* Hf3TiO8 (I-42m), neutral Hf vacancy (8-fold site), 24-atom cell, from the pure elements: GGA-PBEsol (remark: doubtful) defect formation energy 16.90 eV
* Li3NbS2Te2 (Cmm2), neutral sulfur-on-tellurium antisite (STe), 32-atom cell, from the pure elements: GGA-PBE (remark: doubtful: it includes the strain energy of another functional's geometry) defect formation energy -1.15 eV
* Ga3Al2As2Sb3 (Cm), neutral Al vacancy (next to 3 As and 1 Sb), 30-atom cell, from the pure elements: GGA-PBE (remark: doubtful: it includes the strain energy of another functional's geometry) defect formation energy 2.93 eV
* GaP (R-3m), neutral H interstitial, 28-atom cell, Ga-rich: SevenNet-l3i5 (machine-learned potential) defect formation energy 0.34 eV
* ordered InP0.75Sb0.25 (P-43m), neutral antimony-on-phosphorus antisite (SbP), 32-atom cell, from the pure elements: GGA-PBEsol defect formation energy 0.32 eV
* tin germanide SnGe2 (P3m1), neutral vacancy on the germanium sublattice (VGe) (next to 1 Ge and 3 Sn), 24-atom cell, Ge-rich: PET-MAD-S 1.6 (machine-learned potential) defect formation energy 1.81 eV
* tungsten phosphide WP (I41md), neutral vacancy on the phosphorus sublattice (VP), 36-atom cell, W-rich: optB88-vdW (remark: doubtful: it includes the strain energy of another functional's geometry) defect formation energy 1.10 eV
* cobalt nickel silicide CoNiSi4 (R-3m), neutral native nickel interstitial (Ni_i), 24-atom cell, from the pure elements: PET-OMat-S (machine-learned potential) defect formation energy 0.27 eV